DFT-PBE predicts that AgAuF4 in I4/mcm (same cell size and shape as NaAuF4) has an average distance from the Ag site to its 8 nearest neighbors of 2.509 Å.